Calculated properties

## B2 HfOs, temperature: 1300
self-consistent phonons (a learned potential corrected by r2SCAN, on DFT's structure as the potential relaxed it when warm) results
lowest static mode wavenumber in the superlattice at 1300 K from SCPH using an r2SCAN-corrected machine-learned force field: 56 cm⁻¹
static-limit frequency of the lowest-lying mode that doubles the unit cell, from SCPH at 1300 K with a machine-learned potential corrected to the r2SCAN level: 102 cm⁻¹
static frequency of the lowest Γ-point optical phonon at 1300 K from SCPH with an r2SCAN-corrected potential: 147 cm⁻¹
degree of anharmonicity at 1300 K with zero-point vibrations included (SCPH, ML potential corrected to r2SCAN): 0.21
volume at 1300 K from SCPH with an r2SCAN-corrected machine-learned potential: 17.47 Å3/atom
vibrational contribution to the free energy at 1300 K by SCPH with an interatomic potential corrected to the r2SCAN level: -623.6 meV/atom